Q: What does HSE06-D3(BJ)//r2SCAN+rVV10 with a ωB97M-V cluster correction give for the reaction O-GaMe2* + tBuOH → O-GaMe(OtBu)* + CH4 (co-reactant's ligand exchange; following O-H* + GaMe3 → O-GaMe2* + CH4; the grafted Ga is bonded to one O and one OH of the surface) on α-cristobalite SiO2(101) with 4.9 single silanols per nm² (1.63 nm² cell) (remark: r2SCAN+rVV10 missed its lab check on barriers)?
A: The energy barrier relative to the adsorbed reactants is 1.37 eV, the relative energy of the TS (separated reactants = 0) is 0.35 eV and the backward activation energy from the adsorbed product complex is 1.33 eV.

Q: What does HSE06-D3(BJ)//r2SCAN+rVV10 give for the etch step ClF(g) → Cl (on the site's neighbour Si and a further Si) + F (on the site's own Si), with the surface's Si-Si parted, and Si-Cl formed (the first reaction of ClF near the Si-Si dimer bond of (*Si)2(*SiCl)SiCl) on Si(100)(2×1) with two Cl atoms per dimer (one on each Si) (1.18 nm² slab model) (remark: r2SCAN+rVV10 missed its lab check on barriers; a state is metallic, and so sensitive to the k-mesh; another bond may react more easily; its electronic state is in doubt)?
A: The activation barrier relative to the adsorbed reactants is 1.12 eV, the relative TS energy (separated reactants = 0) is 0.95 eV and the overall E_a (max. rise from any state to a later state) is 1.12 eV.